Simulation summary

At the GGA-PBEsol level, orthorhombic ordered Ta0.5Nb1.5Ga [Amm2] shows a near-Fermi-level density of states (DOS, window half-width ≈ 0.4 eV) of 0.840 states/eV per atom and an enthalpy of mixing ΔH_mix from the I4/mmm end members Nb2Ga and Ta2Ga of 0.550 meV per atom.